Simulation summary

According to HSE06, In substituting for Hf near the a-HfO2/a-In3GaZn2O8 interface (distance to interface 2 = 2.1 Å, in a-HfO2, O coordination number 7) (remark: one site in one model; a metastable level; the glass itself may hold the carrier; this method missed its lab check) has a thermodynamic transition level ε(0/-1) relative to the valence band maximum of amorphous In3GaZn2O8 of 0.74 eV, a thermodynamic transition level (0/-1), energy below the conduction band minimum of amorphous In3GaZn2O8 of 1.52 eV, a thermodynamic transition level ε(0/-1) relative to the valence band maximum of amorphous HfO2 of 0.68 eV and a thermodynamic transition level (0/-1), energy below the conduction band minimum of amorphous HfO2 of 4.87 eV.